| formula | space group | method | result |
|---|---|---|---|
| SrAgSeF | #129 | DFT (PBE) | elastic stiffness coefficient c13 38.73 GPa; elastic stiffness coefficient c33 65.04 GPa; elastic stiffness coefficient c44 27.17 GPa; Poisson's ratio ν_H in the Hill approximation 0.294 |
| indium gallium selenide (InGaSe2) | #160 | PBE+D3(BJ) | elastic stiffness coefficient c13 12.20 GPa; elastic stiffness coefficient c33 36.62 GPa; elastic stiffness coefficient c44 11.28 GPa |